With GGA-PBEsol, we obtain for AlGa2P3 (I-4m2) (+3% biaxial strain in the (001) plane, other dimensions held) a m_h* (harmonic average over directions) of 0.241 m_0, an E_strain of 20.16 meV/atom and a mean biaxial stress (tension positive) of 5.123 GPa.